Simulation summary

## C<sub>14</sub>H<sub>20</sub>MnN<sub>2</sub>O<sub>10</sub> (No. 2)
r2SCAN+rVV10 results
avg. Bader charge (N): -1.36 e
avg. Bader charge (H): 0.32 e
avg. Bader charge (Mn): 1.60 e
avg. Bader charge (C): 0.54 e
avg. Bader charge (O): -1.29 e

## L12 ErPt<sub>3</sub>
r²SCAN results
avg. Bader charge (Er): 1.72 e
avg. Bader charge (Pt): -0.57 e

## RbGeSbTe<sub>3</sub> (No. 11)
r2SCAN+rVV10 results
avg. Bader charge (Rb): 0.78 e
avg. Bader charge (Ge): 0.30 e
avg. Bader charge (Sb): 0.72 e
avg. Bader charge (Te): -0.60 e

## Ba<sub>3</sub>Sb<sub>4</sub> (No. 43)
r2SCAN+rVV10 results
avg. Bader charge (Ba): 1.30 e
avg. Bader charge (Sb): -0.98 e

## RbNa<sub>2</sub>NiO<sub>2</sub> (No. 139)
r²SCAN results
avg. Bader charge (Rb): 0.72 e
avg. Bader charge (Na): 0.85 e
avg. Bader charge (Ni): 0.30 e
avg. Bader charge (O): -1.36 e

## Mg<sub>3</sub>Ga<sub>2</sub>S<sub>6</sub> (No. 146)
r²SCAN results
avg. Bader charge (Mg): 1.68 e
avg. Bader charge (Ga): 1.35 e
avg. Bader charge (S): -1.29 e

## Mn<sub>2</sub>FeGeC (No. 12)
r²SCAN results
avg. Bader charge (Mn): 0.82 e
avg. Bader charge (Fe): 0.58 e
avg. Bader charge (Ge): -0.63 e
avg. Bader charge (C): -1.59 e

## BaLaIr (No. 164)
r2SCAN+rVV10 results
avg. Bader charge (Ba): 0.85 e
avg. Bader charge (La): 1.20 e
avg. Bader charge (Ir): -2.04 e

## Pd<sub>3</sub>PtS<sub>4</sub> (No. 84)
r²SCAN results
avg. Bader charge (Pd): 0.39 e
avg. Bader charge (Pt): 0.32 e
avg. Bader charge (S): -0.38 e

## Eu<sub>6</sub>SeO<sub>12</sub> (No. 148)
r²SCAN results
avg. Bader charge (Eu): 2.05 e
avg. Bader charge (Se): 2.79 e
avg. Bader charge (O): -1.26 e

## Ca<sub>6</sub>BiO<sub>8</sub> (No. 225)
r²SCAN results
avg. Bader charge (Ca): 1.55 e
avg. Bader charge (Bi): 2.02 e
avg. Bader charge (O): -1.42 e

## CsAgNpS3 (Cmcm)
r2SCAN+rVV10 results
avg. Bader charge (Cs): 0.82 e
avg. Bader charge (Ag): 0.29 e
avg. Bader charge (Np): 2.01 e
avg. Bader charge (S): -1.04 e